First-principles data

(011̄2) InF₃, ligand transfer F* + AlCl(CH3)2 → Cl* + AlF(CH3)2, which hands Cl to a top In atom (originally bonded to 6 F; already with 1 Cl in place of as many F), 1.17 nm² cell
functional: rev-vdW-DF2//r2SCAN+rVV10
remark: not checked against measurements; other bonds change too
reaction energy from the separated reactants to the separated products: -0.28 eV
ΔE_rxn (separated reactants → adsorbed products, before desorption): -2.26 eV
desorption energy of the gaseous reaction product: 1.99 eV

the reaction SiI3OH* → SiI3* + OH* on Si-terminated Mo5Si3(110)
functional: RPBE//rev-vdW-DF2
remark: not checked against measurements; an adsorbed state has a lower form, perhaps behind a barrier
ΔE of reaction with adsorbates at infinite separation: -0.32 eV

loss of one F atom from adsorbed Al(CH₃)₃F to the Al/Ru-terminated RuAl(110) surface, leaving Al(CH₃)₃* and F*
functional: r2SCAN+rVV10//rev-vdW-DF2
remark: this method puts whole depositions too far uphill; a bond is so stretched that an adsorbate may be little more than its pieces; the slab's lower magnetic state isn't used
ΔE of reaction with adsorbates at infinite separation: -0.14 eV

elementary step SiH₂I₂(ads) → SiHI₂(ads) + H(ads) on PF₃-precovered (2.9 nm⁻²) δ-Ni₂Si(100) with Ni termination, indexed in the b < a < c setting, 1.05 nm² cell
functional: optB88-vdW//rev-vdW-DF2
remark: not checked against measurements; the layer rearranges into a higher form than its reference, and a lower one may exist; a pose with a barely broken bond is lower; an adsorbate has partly split; an adsorbed state may be short-lived; it may split as it lands
ΔE of reaction with adsorbates at infinite separation: -0.22 eV

cleavage of adsorbed AlH(hfac) into surface-bound AlH and hexafluoroacetylacetonate fragments on Cu(111), hfac: hexafluoroacetylacetonate
functional: RPBE//rev-vdW-DF2
remark: this method puts whole depositions too far uphill
ΔE of reaction with adsorbates at infinite separation: 2.25 eV

Si₂H₆* → SiH₃SiH₂* + H* over Si-terminated Mo₃Si(110) in the presence of 3.7 N(CH₃)₂ per nm², 1.35 nm² cell
functional: RPBE//rev-vdW-DF2
remark: not checked against measurements; the layer rearranges into a higher form than its reference, and a lower one may exist; an adsorbate has partly split; an adsorbed state may be short-lived; the search may have missed a lower arrangement of the layer
ΔE of reaction with adsorbates at infinite separation: -0.24 eV

amorphous Si₂N₂O surface with 1.7 NH₂/nm², 3.4 OH/nm² and 3.4 NH/nm², etch step (*NH)(*O)Si(OH)2 + H2O(g) → (*O)Si(OH)3 + *NH2 (H2O breaking the Si-N back bond, with a neighbouring group of the surface as the proton's relay; once the site has reacted with 1 H2O), at the Si that starts bonded to O at 1.62, O at 1.63, O at 1.66 and N at 1.71 Å, whose 1.71 Å bond breaks, 1.18 nm² cell
functional: r2SCAN+rVV10
remark: not checked against measurements; its edge-sharing tetrahedra may be unusually reactive; one patch of a glass that a learned potential made; one site of one small amorphous model; the surface is metastable, as it has a lower form
reaction energy ΔE_r (product relative to isolated reactants): 0.86 eV

HfF4(100), ligand transfer F* + Al(CH3)3 → CH3* + AlF(CH3)2, which hands CH3 to a top Hf atom (originally bonded to 6 F; already with 2 CH3 in place of as many F), 1.52 nm² cell
functional: RPBE//r2SCAN+rVV10
remark: not checked against measurements; the ligand ends on another atom; the product has a lower form
reaction energy from the separated reactants to the separated products: 1.19 eV

Zr(CH₃)F₃* + H* → ZrF₃* + CH₄* step on Al-terminated ZrAl₃(110) with the D0₂₃ structure
functional: optB88-vdW//rev-vdW-DF2
remark: this method puts whole depositions too far uphill
ΔE of reaction with adsorbates at infinite separation: 0.46 eV

clean GaN(0001)-2×2 with Ga adatoms, reaction Zn(C2H5)2(g) → ZnC2H5* + C2H5* (dissociative adsorption; ZnC2H5 goes to the Ga rest atom and C2H5 to the Ga adatom) at an adatom and the nearest rest atom (bare Ga and bare Ga), 1.05 nm² cell
functional: RPBE//r2SCAN+rVV10
remark: not checked against measurements; one fragment hasn't reached its own site; other bonds change too
ΔE_rxn from the separated reactants to the product: -0.54 eV

reaction Ti(CH2)(CH3)Cp2* → Ti(CH3)Cp2* + CH2* on Si/Ti-terminated C54-TiSi2(131) (axes a < b < c)
functional: r2SCAN+rVV10//rev-vdW-DF2
remark: this method puts whole depositions too far uphill; an adsorbate's ring lies on the surface, and has nearly left its metal
ΔE of reaction with adsorbates at infinite separation: -1.15 eV

the reaction AlClI2* → AlI2* + Cl* on Al/Cu-terminated η2-CuAl(001) (axes b < c < a)
functional: rev-vdW-DF2
remark: this method puts whole depositions too far uphill
ΔE of reaction with adsorbates at infinite separation: 0.06 eV

elementary step cyclo[CH(O)CH₂CH₂CHCHCH₂CH₂CH]* → cyclo[CCH(O)CH₂CH₂CHCHCH₂CH₂]* + H* on the Ir(100) surface
functional: RPBE//rev-vdW-DF2
remark: not checked against measurements
ΔE of reaction with adsorbates at infinite separation: -0.83 eV

Al(CH₃)F(ads) → AlF(ads) + CH₃(ads) on Rh(100)
functional: rev-vdW-DF2
remark: this method puts whole depositions too far uphill
ΔE of reaction with adsorbates at infinite separation: -0.63 eV

silicon (100)-(2×1) with a single hydrogen on each dimer atom, etch step Cl(g) → Cl (on its neighbour Si), with the surface's Si-Si parted (the first reaction of Cl• near the Si-Si back bond of (*Si)2(*SiH)SiCl), 1.18 nm² cell
functional: r2SCAN+rVV10
remark: not checked against measurements; the path was followed in a higher electronic state; without the halogen atom's spin-orbit coupling
ΔE from the separated reactants to the product: -1.74 eV

the reaction CH3N(CH)CH3* → N(CH3)2* + CH* on Al/Cu-terminated θ-CuAl2(101)
functional: r2SCAN+rVV10//rev-vdW-DF2
remark: not checked against measurements
ΔE of reaction with adsorbates at infinite separation: -0.61 eV